| compound | space group | method | mean atomic volume [Å³ per atom] |
|---|---|---|---|
| MgHg2Cd2Te5 | I-4m2 | HSEsol | 33.8 |